Computed values

DFT (r2SCAN) run on tetragonal Sr₂Cu₄AlSi₃ (space group P-4m2, tetragonal) finished: (ρλ)_max (worst transport axis) = 16.5 ×10⁻¹⁶ Ω m²
DFT (r2SCAN) run on MoFePt6 (space group P4/mmm) finished: (ρλ)_max (worst transport axis) = 20.8 ×10⁻¹⁶ Ω m²
r2SCAN+U+rVV10 run on trigonal TlAgMn₂Br₈ (space group P-3, trigonal) finished: (ρλ)_max (worst transport axis) = 360 ×10⁻¹⁶ Ω m², transport spin polarization = 100 %
DFT (r2SCAN) run on tetragonal YNi₂P₂ (space group P4/nmm, tetragonal) finished: (ρλ)_max (worst transport axis) = 33.6 ×10⁻¹⁶ Ω m²
DFT (r2SCAN) run on trigonal Ir₂Cu (space group P-3m1, trigonal) finished: (ρλ)_max (worst transport axis) = 6.52 ×10⁻¹⁶ Ω m²
DFT (r2SCAN) run on orthorhombic TmPt₂Si (space group Pnma, orthorhombic) finished: (ρλ)_max (worst transport axis) = 35.9 ×10⁻¹⁶ Ω m²
DFT (r2SCAN) run on SmZnGa (space group P63/mmc) finished: (ρλ)_max (worst transport axis) = 36.5 ×10⁻¹⁶ Ω m²
DFT (r2SCAN) run on monoclinic Cu₄AuAl (space group C2/m, monoclinic) finished: (ρλ)_max (worst transport axis) = 8.52 ×10⁻¹⁶ Ω m²